First-principles data

1. Rb2Li8Ca7B54F8 [P4mm]: r²SCAN+rVV10 net magnetic moment 0.00 μB per atom
2. Al₂BiO₅ [#11]: r²SCAN+rVV10 net magnetic moment 0.00 μB per atom